r2SCAN predicts that Zr5Ir3Au7 [Imm2, no. 44] has an atomic volume of 18.1 Å³/atom.
r2SCANh gives Ca2Be19N14 [P1, no. 1] a magnetic moment of 0.00 μB per atom.
r2SCAN gives Li2IrAl2 [R-3m, no. 166] an atomic volume of 14.3 Å³/atom.
r2SCAN+D4 gives Pt2Cu [P-3m1, no. 164] a bulk modulus B_0 of 243 GPa.
r2SCAN predicts that CsAlGeO4 [Pmma, no. 51] has a magnetic moment of 0.00 μB per atom.
r2SCAN+U gives Cu(HSO4)2 [P2_1/c, no. 14] a ΔH_f of -1.29 eV atom⁻¹.
r2SCAN predicts that CuAlSi2O6 [C2/c] has a magnetic moment of 0.00 μB per atom.
r2SCAN+U+rVV10 gives Cu3(BO3)2 [I-4, no. 82] a ΔH_f of -1.62 eV atom⁻¹.
PBEsol predicts that Ti2Ga5Ge [P-4m2, no. 115] has a bulk modulus B_0 of 113 GPa.
HSE06 predicts that InAlO3 [R-3, no. 148] has a theoretical E_g of 4.33 eV.
the study of a defect (r2SCAN, against HSE06's band edges) predicts that F_O in SrTaO2N [P2_12_12_1, no. 19] has an E_f(defect) at E_F = (E_V + E_C)/2 for the most favorable chemical potentials of -0.36 eV.
an optimally tuned hybrid (PBE-based) predicts that LiBC [P6_3/mmc, no. 194] has a theoretical band gap indirectness (E_dir − E_g) from the optimally tuned hybrid of 0.31 eV, an optimally tuned short-range exact-exchange fraction of 16.7 % and a Wannier spread Ω of the orbital used for tuning of 3.27 Å².